First-principles data

Crystal, Space group, System, Theory, Spin density integrated over the atom's Voronoi cell [electrons]
ordered Hf0.5Zr0.5O2, "Pc, #7", "aluminum–tungsten complex (Al(Hf)–W(Hf)), polar orthorhombic phase, Hf and Zr in alternate (001) planes, charge -1, spin 1, about C1 symmetry, nucleus: Zr with 7 O at 2.02 to 2.34 Å, 3.41 Å from the atom with the most spin", PBEsol on HSE06 geometries, 0.012